Computed values

1. TaON (space group No. 14), wavelength: 193: HSE06 HSE06 refractive index at 193 nm 2.25, birefringence at 193 nm from the HSE06 band structure 0.305
2. SrSmFeO4 (space group No. 39), wavelength: 193: HSE06 HSE06 refractive index at 193 nm 2.10, birefringence at 193 nm from the HSE06 band structure 0.188
3. CaLaCoPtO6 (space group Pc), wavelength: 193: HSE06 HSE06 refractive index at 193 nm 2.16, birefringence at 193 nm from the HSE06 band structure 0.098
4. IrGaSi6 (space group No. 148), wavelength: 193: HSE06 HSE06 refractive index at 193 nm 1.46, birefringence at 193 nm from the HSE06 band structure 0.057